{"compound": "GdCoO3", "space_group": "#62", "method": "DFT-PBE", "magnetic moment [μB/atom]": 0.00}
{"compound": "Eu2PBr2", "space_group": "#164", "method": "DFT-r2SCAN", "remark": "the magnetic order is undecided", "magnetic moment [μB/atom]": 2.60}
{"compound": "SrZrF6", "space_group": "#67", "method": "DFT-r2SCAN", "magnetic moment [μB/atom]": 0.00}
{"compound": "orthorhombic Mo2C", "method": "DFT-r2SCAN", "magnetic moment [μB/atom]": 0.00}
{"compound": "K2Mn3O4", "space_group": "#72", "method": "r2SCAN+rVV10", "magnetic moment [μB/atom]": 0.00}
{"compound": "MnPdO2", "space_group": "#12", "method": "DFT-r2SCAN", "magnetic moment [μB/atom]": 0.00}
{"compound": "Sr3WO6", "space_group": "#225", "method": "DFT-HSE06", "magnetic moment [μB/atom]": 0.00}
{"compound": "Cs3AgI4", "space_group": "#114", "method": "r2SCAN+rVV10", "magnetic moment [μB/atom]": 0.00}